Computed values

adsorbed CF$_3$ on Cu(111); rev-vdW-DF2; shortest bond from adsorbate C to surface Cu: 1.99 Å; F-C bond length within the adsorbate: 1.38 Å